First-principles data

the study of a defect in DD-RSH-CAM (on r2SCAN+rVV10's structures) gives interstitial S in ZnAl4S7 (space group Pmn21) a defect's donor level by DD-RSH-CAM, below the conduction-band bottom of 3.95 eV, a defect's acceptor level by DD-RSH-CAM, above the valence-band top of 2.60 eV and a defect's deepest level by DD-RSH-CAM, from the nearer band edge of 2.60 eV.
r2SCAN+rVV10 gives a (311)-oriented surface of V-Zn compound VZn$_{6}$ (space group Fm$\bar{3}$m) a work function of 4.10 eV.
RPBE gives a (010)-oriented orthorhombic copper germanium selenide surface an adsorption energy of O by RPBE of 2.21 eV.
GGA-PBEsol gives MnNi4 (space group I4/m) a density of 9.11 g/cm³, an energy above competing phases of 31 meV/atom and a states at Fermi level of 1.58 per eV per atom.
r²SCAN predicts that the Hf-Ni-Al compound Hf$_{5}$NiAl$_{3}$ (space group P6$_{3}$/mcm) has a density of 10.11 g/cm³, an energy above competing phases of 138 meV/atom, a cohesive energy of 5.58 eV/atom and a states at Fermi level of 0.86 per eV per atom.
r2SCAN+rVV10 gives tantalum antimonide (Ta$_{5}$Sb$_{4}$) (space group I4/m) a magnetic moment of 0.00 μB/atom.
r²SCAN gives the (111) surface of V47WN24 (space group Cm) a surface energy of 2.83 J/m2.
the study of adsorption in BEEF-vdW (on RPBE's structures) gives a (10$\bar{1}$1)-oriented surface of zirconium beryllium boride (ZrBeB) (space group P$\bar{6}$m2) a spread of the adsorption energy of H over BEEF-vdW's ensemble of 0.09 eV, a spread of the adsorption energy of CO over BEEF-vdW's ensemble of 0.20 eV and a spread of the adsorption energy of H less that of CO over BEEF-vdW's ensemble of 0.21 eV.
r²SCAN predicts that a (041)-oriented surface of scandium copper silicide (Sc$_{2}$Cu$_{2}$Si$_{3}$) (space group Cmcm) has a work function of 3.54 eV.
r²SCAN predicts that Bi2Si2O7 (space group C2/m) has an electronic permittivity by r2SCAN of 3.97.
r2SCAN+rVV10 predicts that sodium tin selenide (Na$_{2}$Sn$_{2}$Se$_{3}$) (space group I2$_{1}$3) has a bulk modulus of 20 GPa.
r²SCAN gives the Sr-Pd compound Sr$_{2}$Pd (space group Pnma) a shear modulus of 10 GPa and a Young's modulus of 26 GPa.
r²SCAN gives Pt2CuAl (space group P4/mmm) a volume of 13.8 Å³/atom.
the study of a defect (r2SCAN+rVV10, against HSE06's band edges) gives a $\mathrm{Fe_{Sn}}$ center in magnesium indium tin arsenide (MgIn$_{2}$SnAs$_{4}$) (space group I$\bar{4}$2m) a defect's formation energy in mid-gap, under the growth that favours it of 1.65 eV.
rev-vdW-DF2 predicts that WS$_{7}$F$_{48}$ (space group Im$\bar{3}$m) has a formation energy of -1.90 eV/atom.
HSE06 with spin-orbit coupling where it matters, averaged at 300 K, over all directions gives silver thioarsenate (space group Pmn2$_{1}$) a mean hole mass in HSE06 of 1.60 mₑ.